Compound; Case; Method; Remark; Mean stress-free linear lattice strain [%]; Lattice strain parallel to c on releasing the cell constraint [%]; in-plane lattice strain (⊥ c) on relaxing the cell [%]; Dopant-induced linear strain normalized to dopant density [Å³]; Calculated ΔE_g from dopant-induced strain only [eV]
InGaZnO4 (space group R3m) with 6.25% Sb substitution on the In sublattice (7.7×10²⁰ cm⁻³); Ga and Zn each in their own layers, periodic dopant array in the neutral charge state, lattice constrained to that of the undoped crystal (r2SCAN); r2SCAN meta-GGA; not checked against measurements; 0.139; 0.010; 0.203; 1.81; -0.013